Simulation summary

compound  symmetry  theory  enthalpy of formation [eV/atom]  experiment
Rb2CrO4  Pnma, No. 62  r2SCAN  -2.1  formation enthalpy -338 kcal/mol (298 K)
Hg4BeSe5  I-4, No. 82  r2SCAN+rVV10  -0.4  -